DFT results

Calculations on V2WFe [Fm-3m] with r2SCAN+rVV10 yield an average volume per atom of 12.9 Å^3/atom.

Calculations on Li10CuAgO8 [C2/m] with SevenNet-l3i5+D3(BJ) (machine-learned potential) yield an average volume per atom of 9.8 Å^3/atom.